Q: What does DFT (r2SCAN) give for ScAu4 [I4/m]?
A: The crystal density is 15.63 g/cm^3, the decomposition energy (negative if stable) is -36 meV/atom, the E_coh per atom is 4.10 eV per atom and the D(E_F) is 0.29 per eV per atom.

Measurements on SnTaS2 (P63/mmc) find a density of 7.31 g/cm³ (density from cell, neutron powder diffraction).
Q: What does r2SCAN+rVV10 give for SnTaS2 [P63/mmc]?
A: The crystal density is 7.29 g/cm^3, the decomposition energy (negative if stable) is -19 meV/atom, the E_coh per atom is 5.46 eV per atom and the D(E_F) is 0.24 per eV per atom.

Q: What does hybrid DFT (HSE06) give for LiSnSe2 [R-3m]?
A: The crystal density is 5.37 g/cm^3 and the decomposition energy (negative if stable) is 94 meV/atom.

Q: What does DFT (r2SCAN) give for Ta2PtC [P63/mmc]?
A: The crystal density is 16.68 g/cm^3, the E_coh per atom is 7.97 eV per atom and the D(E_F) is 0.669 per eV per atom.

Q: What does r2SCAN+U give for Y7HgMn8Te8O48 [P1]?
A: The crystal density is 5.66 g/cm^3 and the decomposition energy (negative if stable) is 4 meV/atom.

Task: estimate the r2SCAN+rVV10 result for Pr3TaO4Br6 [P63/m].
Answer: crystal density 6.15 g/cm^3 and decomposition energy (negative if stable) 3 meV/atom

Q: What does DFT (r2SCAN) give for Mg7NbO6(O2)5 [R3]?
A: The crystal density is 3.60 g/cm^3, the decomposition energy (negative if stable) is 265 meV/atom and the E_coh per atom is 4.58 eV per atom.

Task: estimate the DFT (r2SCAN) result for Ca3Ni2Sn3 [Cmcm].
Answer: crystal density 5.31 g/cm^3, decomposition energy (negative if stable) 8 meV/atom, E_coh per atom 3.71 eV per atom and D(E_F) 0.68 per eV per atom

Task: estimate the r2SCANh result for CaY16Zn7S32 [P-43m].
Answer: crystal density 3.64 g/cm^3 and decomposition energy (negative if stable) 58 meV/atom

Experimentally, Sr2NiWO6 (tetragonal double perovskite, I4/m) has a density of 6.97 g/cm³ (powder, nanostructure, 292 K, X-ray density, nanocrystalline, 49 nm crystallites, XRD Rietveld refinement).
Q: What does r2SCAN+U give for tetragonal Sr2NiWO6?
A: The crystal density is 6.94 g/cm^3 and the decomposition energy (negative if stable) is -33 meV/atom.

Task: estimate the r2SCAN+rVV10 result for TiGeO4 [P-421m].
Answer: crystal density 5.21 g/cm^3, decomposition energy (negative if stable) 46 meV/atom and E_coh per atom 5.99 eV per atom

Task: estimate the DFT (PBEsol) result for Gd6Zn23 [Fm-3m].
Answer: crystal density 8.27 g/cm^3, decomposition energy (negative if stable) 16 meV/atom and D(E_F) 0.42 per eV per atom